Q: What does DFT-HSE06 give for a Si dangling bond (backed by two Si and one Ge) with added H near the interface of nitrided SiO2 on Si0.75Ge0.25(110) strained to Si (Si0.75Ge0.25 side of interface 2, d = 1.0 Å) (remark: one site in one model; shallow levels aren't counted; a lower structure may be missing)?
A: The q (E_VBM ≤ E_F ≤ E_CBM, Si0.75Ge0.25) is 0.00 e.